{"formula": "RbVF3", "sg": "P6_3/mmc", "xc": "PBE", "maximum atom-resolved spin moment [μ_B]": 2.646}
{"formula": "Cs2VP2", "sg": "Ibam", "xc": "PBE", "maximum atom-resolved spin moment [μ_B]": 1.090}
{"formula": "CoCrO4", "sg": "Pnma", "xc": "revTPSS", "maximum atom-resolved spin moment [μ_B]": 0.617}
{"formula": "La2Co3Al9", "sg": "Cmcm", "xc": "PBE", "maximum atom-resolved spin moment [μ_B]": 0.000}